DFT-r2SCAN predicts that K2 Pd1 Se2 [#71] has a volume of 27 Å3/atom.